Simulation summary

Ag4SnSe5 (I4/m) by DFT (r2SCAN) -> calculated VBM–CBM gap 0.0 eV